Formula & System & Functional & Minimum Mn–Si separation [Å] & Minimum Mn–Ni separation [Å] & Bader partial charge on the Mn solute [e] & GB expansion along the plane normal, referenced to the clean GB [Å] & Mn impurity moment [Bohr magnetons] \\
\hline
Mn on the Ni site at the (111) twin boundary in MnP-type NiSi & solute coverage 2.63 atoms/nm² & r2SCAN & 2.40 & 2.66 & 0.43 & 0.03 & 2.74 \\